r2SCAN+rVV10 run on amorphous SiO2 with 4.1 OH per 100 Å² of surface, bis(cyclopentadienyl)ruthenium adsorbed on a full inhibitor layer of butylphosphonic acid (bound by BuPO3H2 + OH* → PC4H10O3* + H2O; 3.4 per nm²), less one molecule per cell,, surface cell area 1.45 nm² (remark: not checked against measurements; one patch of a glass that a learned potential made; the slab has a lower form) finished: molecular adsorption energy (negative if bound) = -0.91 eV
optB88-vdW//r2SCAN+rVV10 run on amorphous Si3N4 with 4.3 NH2 and 4.3 NH per 100 Å² of surface, benzoic acid adsorbed, surface cell area 1.16 nm² (remark: not checked against measurements; one patch of a glass that a learned potential made; the slab has a lower form) finished: molecular adsorption energy (negative if bound) = -1.27 eV